Simulation summary

Task: estimate the r2SCAN with a full core hole result for an O atom (neighbours Ga at 1.88 Å (which has 4 O), Ga at 1.90 Å (5 O), In at 2.10 Å (5 O)) in amorphous InGaZnO4 (cooled at 3 K/ps) (defect-free, quenched sample 5, 1 eV broadening, energy scale calibrated to ZnO's measured peak) (remark: not checked against measurements; a learned potential made the glass).
Answer: peak cross-section of the O K-edge absorption (1st of 2 peaks) 1.21 Mb and peak cross-section of the O K-edge absorption (2nd of 2 peaks) 0.79 Mb

Q: What does r2SCAN with half a core hole give for an O atom (neighbours Ga at 1.86 Å (which has 4 O), Ga at 1.93 Å (5 O), In at 2.06 Å (5 O); 3.76 Å from the defect) at an O vacancy (charge 0; the missing O was bonded to 3 Ga; nearest metals Ga at 1.5 Å, Ga at 1.6 Å, Ga at 2.3 Å, In at 3.5 Å and Ga at 3.7 Å) in amorphous In-Ga oxide (In:Ga = 1:5) (1 eV broadening, energy scale calibrated to ZnO's measured peak) (remark: not checked against measurements; a learned potential made the glass)?
A: The peak cross-section of the O K-edge absorption (1st of 2 peaks) is 1.35 Mb and the peak cross-section of the O K-edge absorption (2nd of 2 peaks) is 0.68 Mb.

Task: estimate the r2SCAN with half a core hole result for an O atom (neighbours Zn at 1.88 Å (which has 4 O), Ga at 1.88 Å (4 O), Ga at 1.90 Å (5 O); 2.03 Å from the defect) at an O vacancy (charge +2; the missing O was bonded to 1 In, 2 Ga and 1 Zn; nearest metals Ga at 1.9 Å, Zn at 2.2 Å, In at 2.3 Å, Ga at 2.4 Å and Ga at 3.5 Å) in amorphous In-Ga-Zn oxide (In:Ga:Zn = 1:4:1) (1 eV broadening, energy scale calibrated to ZnO's measured peak) (remark: not checked against measurements; a learned potential made the glass; includes a lasting rearrangement of the glass).
Answer: peak cross-section of the O K-edge absorption (1st of 4 peaks) 1.29 Mb, peak cross-section of the O K-edge absorption (2nd of 4 peaks) 0.92 Mb, peak cross-section of the O K-edge absorption (3rd of 4 peaks) 0.68 Mb and peak cross-section of the O K-edge absorption (4th of 4 peaks) 0.66 Mb

Task: estimate the LAK with a full core hole on r2SCAN geometries result for an O atom (neighbours Ga at 1.83 Å (which has 4 O), Ga at 1.92 Å (5 O), Ga at 2.05 Å (5 O)) in amorphous Ga-Zn mixed oxide with a molar Ga-to-Zn ratio of 5:1 (pristine structure from quench run 6, 1 eV line broadening, absolute energy scale set by the measured peak of ZnO) (remark: not checked against measurements; a learned potential made the glass).
Answer: peak cross-section of the O K-edge absorption (1st of 3 peaks) 1.26 Mb, peak cross-section of the O K-edge absorption (2nd of 3 peaks) 0.53 Mb and peak cross-section of the O K-edge absorption (3rd of 3 peaks) 0.57 Mb

Task: estimate the LAK with a full core hole on r2SCAN geometries result for an O atom (neighbours Ga at 1.91 Å (which has 5 O), Zn at 1.96 Å (4 O), Zn at 1.97 Å (4 O), Zn at 2.29 Å (4 O)) in amorphous Ga-Zn mixed oxide with a molar Ga-to-Zn ratio of 1:1 (pristine structure from quench run 3, 1 eV line broadening, absolute energy scale set by the measured peak of ZnO) (remark: not checked against measurements; a learned potential made the glass).
Answer: peak cross-section of the O K-edge absorption (the only peak) 1.29 Mb

Task: estimate the LAK with a full core hole on r2SCAN geometries result for an O atom (neighbours Ga at 1.82 Å (which has 4 O), Ga at 1.84 Å (4 O), In at 2.25 Å (6 O)) in amorphous InGaZnO_x (In/Ga/Zn molar ratio 2/3/1) (pristine structure from quench run 3, 1 eV line broadening, absolute energy scale set by the measured peak of ZnO) (remark: not checked against measurements; a learned potential made the glass).
Answer: peak cross-section of the O K-edge absorption (1st of 2 peaks) 1.06 Mb and peak cross-section of the O K-edge absorption (2nd of 2 peaks) 0.88 Mb

Task: estimate the LAK with a full core hole on r2SCAN geometries result for an O atom (neighbours Ga at 1.94 Å (which has 5 O), In at 2.05 Å (6 O), In at 2.09 Å (6 O)) in amorphous In-Ga mixed oxide with a molar In-to-Ga ratio of 3:1 (pristine structure from quench run 7, 1 eV line broadening, absolute energy scale set by the measured peak of ZnO) (remark: not checked against measurements; a learned potential made the glass).
Answer: peak cross-section of the O K-edge absorption (1st of 3 peaks) 0.88 Mb, peak cross-section of the O K-edge absorption (2nd of 3 peaks) 0.62 Mb and peak cross-section of the O K-edge absorption (3rd of 3 peaks) 0.96 Mb